First-principles data

Formula  Space group  System  Method  Remark  Result
Ge(GeH3)(SiH3)(OH)-SiH3 + HO2⁻ reaction in aqueous solution (Ge–Si bond oxidation, SiGe cluster model)  -  3 additional explicit water molecules, 1 M etchant, stepwise oxidation, alternative to the lowest pathway found  LC-ωPBE-D3(BJ)/SMD//B3LYP-D4  this method missed its lab check; ωB97M-V's barriers for Ge and SiGe are far above those from measured etch rates  ΔG‡(25 °C, largest rise from reactants or any earlier minimum) 63.9 kJ mol⁻¹
unpassivated clean GaN(10-10) surface  -  reaction Ga(CH3)3(g) → Ga(CH3)2* + CH3* (dissociative adsorption; Ga(CH3)2 goes to the N atom and CH3 to the B atom) at two bonded surface atoms (bare B and bare N), lateral cell area of 1.32 nm²  r2SCAN+rVV10  -  transition-state interatomic distance of the Ga–N bond made in the reaction 2.02 angstrom; transition-state interatomic distance of the C–B bond made in the reaction 2.14 angstrom; R(Ga-C) in the transition-state geometry, bond broken 2.12 angstrom; lower limit of the transition-state imaginary frequency 295 1/cm
vanadium aluminum carbide (V2AlC)  P63/mmc  MAX-phase structure under uniaxial tensile stress along [10-10], lateral and shear stresses relaxed to zero  r2SCAN  -  strain energy at 30% tensile strain 496.4 meV atom⁻¹; strain energy at 32.5% tensile strain 546.9 meV atom⁻¹
gaseous Ga2(C7H13N2)2(Me)4 (C7H13N2 has SMILES CC(C)[N-]C1=NCCC1)  -  from the crystal structure (P21/c, Z = 2, primitive cell), Al-analogue packing assumed (hypothetical)  rev-vdW-DF2  -  lowest harmonic vibrational frequency 8 1/cm
Sn segregated to the coincidence interface between Ru(0001) and Si-terminated 3C-SiC(111)  -  solute at the most open of the Ru sites, 0.76 nm² of interface per solute, matching 4:3 surface unit cells, rotated 30°, SiC at 1.4% and 1.4% strain  r2SCAN  not checked against measurements; an idealized interface, with no sites tried inside the SiC  segregation energy ΔE_seg from a bulk Ru substitutional site (negative if bound) -0.81 eV
pseudomorphic Ag bilayer on the Pt(111) surface  -  -  PBEsol  the added element's arrangement is assumed  d-band center position of Ag in the first atomic layer, with EF as zero -4.13 eV
Si2CN4  Aea2  bismuth replacing silicon (BiSi), using elemental reference phases for the atomic chemical potentials  r2SCAN with HSE06 band edges  not converged with the cell's size; not checked against measurements  defect formation energy E^f for a mid-gap Fermi level 5.02 eV; lowest-formation-energy charge state at midgap -1 e
borophosphosilicate glass (BPSG) with 3 B and 2 P atoms per 14 Si atoms (Si28B6P4O75 cell)  -  reaction P-O + HCl → P-Cl + H-O of one molecule with one P-O bond, one typical scissile bond of 1.57 Å, first coordination shell of the attacked P: 4 O, of the leaving O: 1 P and 1 Si subtending 123°  PBE0-D3(BJ) on r2SCAN+rVV10 geometries  the glass is a bond-switching model  calculated electronic gap of the cell at k = 0 before the gas molecule enters 7.81 eV; calculated Γ-point electronic gap of the cell in the initial state (molecule in place, not yet reacted) 7.26 eV; calculated supercell bandgap at the Γ point in the transition state 6.18 eV; calculated Γ-point band gap of the product supercell 7.79 eV
Ta-doped anatase TiO2 (I41/amd) with 6.25% of the Ti sites substituted (1.8×10²¹ cm⁻³)  -  periodic neutral impurities, r2SCAN lattice of the undoped host, spin-orbit coupling neglected  HSE06 on r2SCAN geometries  this method missed its lab check  optical effective mass along the c axis (undoped host, rigid bands, same electron concentration) 10.8 m0; conductivity effective mass perpendicular to c (pristine host, rigid-band model, same electron density) 0.698 m0
SiH2Cl2 adsorbed on bare Nb(110)  -  coverage 0.81 per nm², reacted: split into SiH (on Nb), H (on Nb) and 2 × Cl (on Nb), 1 Si-H and 2 Si-Cl bonds opened  vdW-DF2  the same calculation in r2SCAN+rVV10 missed its lab check; other products may be lower  energy of reactive adsorption from the gas phase, negative for exothermic adsorption -4.49 eV
amorphous InGaZnO_x (In/Ga/Zn molar ratio 10/1/1)  -  In atom (neighbours O at 2.09, 2.17, 2.19, 2.21, 2.25 and 2.30 Å; nearest metal In at 3.12 Å; 2.39 Å from the defect) at interstitial H (charge +1; as a hydroxyl; nearest metals In at 2.4 Å, In at 2.6 Å, In at 2.7 Å, In at 2.8 Å and In at 3.1 Å)  r2SCAN  not checked against measurements; a learned potential made the glass; without the cell's charged background, about 0.2 eV higher per unit of positive charge; with the core hole its sign may differ  initial-state In 1s binding energy relative to the average for indium in the defect-free film 0.22 eV; initial-state indium 1s core-electron binding energy minus that of the same atom without the defect 0.59 eV
O vacancy near the SiO2/GaN interface, polar faces of GaN  -  6.1 Å into the amorphous SiO2 from interface 1, the Ga face, (0001), of GaN against SiO2, total charge 0, reaction: Si-Si + a free H atom → Si• + H-Si, or a bridge of H  RPBE  one path at one site in one model; not checked against measurements  final-state energy relative to the neutral site and a free H atom -1.44 eV
gaseous Cr(CO)5(CNMe)⁻  -  doublet, in loosely held pieces, anion of: pentacarbonyl(methyl isocyanide)chromium  ωB97X-D3(BJ)  -  charge on the Cr atom from Hirshfeld population analysis (HPA) 0.14 e; Hirshfeld ρs(Cr) 0.31
α-cristobalite SiO2(101) with 4.9 single Si-OH groups per nm²  -  reaction O-SbBr2* + H2O → O-SbBr(OH)* + HBr (co-reactant's ligand exchange; following O-H* + SbBr3 → O-SbBr2* + HBr; the grafted Sb is bonded to one O of the surface), lateral cell area of 1.63 nm²  RPBE//r2SCAN+rVV10  r2SCAN+rVV10 missed its lab check on barriers; a barrierless path may exist; a lower path may exist  Ea from the adsorbed state 0.82 eV; transition-state energy relative to the separated reactants 0.59 eV; backward barrier from the adsorbed products 0.10 eV; energetic span of the reaction path, desorption included (largest rise from any state to a later one) 0.82 eV
HfF4(100) with one added HfF4 unit  -  reaction Hf* + F* + Ga(NMe2)3(g) → Hf(NMe2)* + GaF(NMe2)2(g) at the added Hf atom (originally bonded to 6 F), 1.52 nm² cell  HSE06-D3(BJ)//r2SCAN+rVV10  not checked against measurements  ligand uptake energy (negative = exothermic) 0.03 eV
mixed H/Cl-terminated Si(111) obtained by exchanging 5.2 H per nm² for Cl on the fully H-capped top Si atoms  -  one impact of a neutral 25 eV Ar atom, incidence ⊥ surface, Cl 1.16 Å off the incident axis at height 2.0 Å, Si 1.16 Å off it at depth 0.1 Å, slab T = 0 K, depth from the top host atom (+ below, − above)  r2SCAN molecular dynamics  one trajectory, not a mean  net potential-energy increase ΔEp after 1.2 fs -0.01 eV; net potential-energy increase ΔEp after 7.1 fs 0.06 eV; net potential-energy increase ΔEp after 13 fs 0.82 eV; net potential-energy increase ΔEp after 19 fs 4.32 eV; net potential-energy increase ΔEp after 24.1 fs 8.06 eV; net potential-energy increase ΔEp after 26.8 fs 7.94 eV
wurtzite ZnS doped with 33.3% Ca on the cation sites  -  0 GPa, Zn32Ca16S48 quasirandom supercell, single configuration, one polar domain  PBEsol  not checked against measurements  thin-film piezoelectric coefficient d33,f along c, substrate-clamped 20.45 pm/V
alpha-Al2O3  R-3c  C on O's site next to Mg on Al's site, in its lowest form at each charge  DD-r2SCAN  not checked against measurements  ε(0/-1) − Ev 4.26 eV; pressure dependence of the (0/-1) level above EV, d(ET − EV)/dP 4 meV/GPa; pressure coefficient of the (0/-1) transition level relative to the conduction band, as depth below the CBM 46 meV/GPa
HF-induced splitting of Sn(OH)3-OSn(OH)3 (SnO2 model cluster) at its Sn–O bond under aqueous conditions  -  1 more explicit water molecule(s), etchant 1 M, mechanism in which the metal first takes up the new group  ωB97M-V/C-PCM//B3LYP-D4  this method missed its lab check; the change with temperature is unreliable; the metal has fewer neighbors than in many solids, so may react far more easily than its film; the metal may hold too few waters; ωB97M-V's barriers on metals are below measured ones; forms with a further bridge, which can be much lower, were left out  log10 of the per-bond transition state theory rate in s⁻¹ at 80 °C in 1 M etchant 3.2
GaN(0001), with OH on three in four of the top Ga atoms and H2O on the rest, after adsorbing 1.9 HF per nm²  -  1.05 nm² cell  r2SCAN+rVV10  a rebuilt layer, which a real surface needn't reach; the polar slab has an unscreened field; the starting surface has a lower form  broken backbonds per supercell 7
monoclinic Ga2O3  -  selenium replacing oxygen (SeO), charge +3, spin 1/2, on the O site with 3 Ga at a mean 1.91 Å, about C1 symmetry, nucleus: O with 3 Ga at 1.85 to 1.97 Å, 2.95 Å from the atom with the most spin  DD-PBE0 on HSE06 geometries  this charge is never the stable one  isotropic hyperfine parameter a for ¹⁷O -19.6 MHz; ¹⁷O anisotropic hfi parameter (A∥ − a)/2 -9.44 MHz; ¹⁷O nuclear quadrupole coupling e²Qq/h 5.85 MHz; ∫(ρ↑ − ρ↓) dV over the atom's Voronoi cell 0.059 electrons
gaseous Te(NMe2)  -  name: (dimethylamido)tellurium  binary-encounter-Bethe (BEB) theory on G0W0 levels//ωB97X-D3(BJ)  this method missed its lab check  maximum total electron-impact ionization cross section 14.4 Å²
AlP (F-43m) at a substitutional C doping level of 7.6×10²⁰ cm⁻³ (P-site dopant fraction x = 3.12%)  -  periodic neutral impurities, r2SCAN lattice of the undoped host, spin-orbit coupling neglected  LAK on r2SCAN geometries  not checked against measurements  Fermi level position below the valence band maximum of the undoped host at the same hole concentration with a jellium background 0.128 eV
bare NiSi(010), in the setting Pnma, whose b is the shortest axis  -  N atom (bonded to 2 C and Zr) of intact adsorbed ZrCp(NMe2)3, coverage 0.44 per nm²  r2SCAN on r2SCAN+rVV10 geometries  the thin slab distorts; the surface is metastable, as it has a lower form; partly dissociated, with a bond stretched by over 18%  atoms-in-molecules (AIM) charge on N in the ground state -1.24 e; Bader charge of N with the core hole (hole charge included) -1.19 e; Bader electrons gained by the adsorbate upon core-hole creation (overestimates the charge transfer) 0.65